Simulation summary

Ru(0001), with a quarter layer of O in hcp hollows (2×2) versus amorphous SiO2 with 4.1 OH per nm², initial uptake of RuO4 with no inhibitor, precursor at 10 Pa by transition-state theory on optB88-vdW//r²SCAN+rVV10 (no better than guessing on published processes) (remark: r2SCAN+rVV10 missed its lab check on sticking probabilities; first steps on ideal surfaces, not a film's selectivity; one patch of a glass that a learned potential made; the limits are for a further step that takes 1 s or no time; the slab has a lower form; this approach missed its lab check on selectivity; uptake on O-covered Ru may be too high) → lower limit of log10 of the uptake rate on O-covered Ru over that on SiO2 (150 °C) 10.1, lower limit of log10 of the uptake rate on O-covered Ru over that on SiO2 (250 °C) 9.0, lower limit of log10 of the uptake rate on O-covered Ru over that on SiO2 (350 °C) 8.2, upper limit of log10 of the uptake rate on O-covered Ru over that on SiO2 (150 °C) 22.2, upper limit of log10 of the uptake rate on O-covered Ru over that on SiO2 (250 °C) 21.1, upper limit of log10 of the uptake rate on O-covered Ru over that on SiO2 (350 °C) 20.3